Simulation summary

| Compound | Theory | Remark | Energy of dissociation at 0 K [eV] |
|---|---|---|---|
| gas-phase dissociation TiCl(OMe)⁺ → TiCl⁺ + OCH3 | ωB97M-V//ωB97X-D3(BJ) | not checked against measurements; unsure, as CCSD(T) disagrees | 4.51 |